{"formula": "4H-SiC", "sg": "P63mc", "case": "Na on Si's site, 4H polytype, quasi-cubic (k) Si site, charge -3, no free-carrier scattering, 1e20 defects/cm³, averaged over directions", "xc": "HSE06 (partly with r2SCAN force constants) + T-matrix and Boltzmann transport", "remark": "the same calculation in r2SCAN missed its lab check on dopants that give free carriers; the defect's scattering is probably a little low; from a small supercell, whose images affect the defect strongly", "κph at 300 K for a 20 nm phonon-boundary scattering length [W m⁻¹ K⁻¹]": 24.9, "κph at 300 K for a 100 nm phonon-boundary scattering length [W m⁻¹ K⁻¹]": 53.3, "κph at 300 K for a 1000 nm phonon-boundary scattering length [W m⁻¹ K⁻¹]": 106}